We ran r2SCAN+U on brannerite-type manganese metavanadate and found that its elastic constant C11 is 146 GPa, its elastic constant C12 is 90.3 GPa, its elastic constant C13 is 39.3 GPa, its elastic constant C22 is 251 GPa, its elastic constant C23 is 73.0 GPa and its elastic constant C33 is 99.0 GPa.
When potassium indium gallium bromide (KIn2GaBr4) in P2/m is calculated with r2SCAN+rVV10, the DOS effective mass md* of the conduction band is 0.40 m_e, the effective conduction band density of states (300 K) is 6.4e+18 cm⁻³, the CB1–CB2 separation is 0.31 eV, the hole mass is 0.33 m_e, the valence-band density-of-states effective mass is 0.48 m_e and the valence-band effective DOS at 300 K is 8.3e+18 cm⁻³.
When zirconium iron phosphide (ZrFe4P12) in Im-3 is calculated with DFT-r2SCAN, the average QTAIM charge of Zr is 1.89 e, the average QTAIM charge of Fe is 0.25 e and the average QTAIM charge of P is -0.24 e.
When MnAl2SeS3 in P1 is calculated with DFT-r2SCAN, the elastic constant C44 is 35.3 GPa, the elastic constant C55 is 35.7 GPa, the elastic constant C66 is 29.9 GPa, the elastic constant C14 is 0.6 GPa, the elastic constant C15 is -2.5 GPa and the elastic constant C16 is 3.5 GPa.
When Ta4AlC2As in P-6m2 is calculated with DFT-r2SCAN, the real part of the relative permittivity at 633 nm is 4.8 and the imaginary dielectric function ε2(633 nm) is 20.
When C14H19NO3 in P21 is calculated with r2SCAN+rVV10, the mean C Bader volume is 9.2 Å^3, the mean H Bader volume is 6.2 Å^3, the mean O Bader volume is 16.8 Å^3 and the mean N Bader volume is 10.8 Å^3.
We ran DFT-r2SCAN on BaYSi4 in Pbam and found that its rigidity modulus is 29.0 GPa, its tensile modulus is 75.6 GPa, its Poisson's ratio is 0.30, its ρ is 4.09 g/cm^3, its bulk modulus −V(∂P/∂V) is 64.1 GPa and its universal anisotropy index A^U is 2.3.
We ran DFT-r2SCAN on calcium titanium nitride (Ca7TiN6) in Ibam and found that its rate of change of the band gap with pressure is 24.9 meV/GPa, its calculated V(dE_g/dV) is -2.25 eV and its bulk modulus −V(∂P/∂V) is 90.3 GPa.